First-principles data

## B2NAs (P-4m2), under uniaxial strain of +1.5% in the [110] direction
r²SCAN results
mean transverse strain: -0.271 %

## α-NiS (P6_3/mmc), under uniaxial strain of -0.8% in the [1-100] direction
GGA-PBEsol results
mean transverse strain: 0.338 %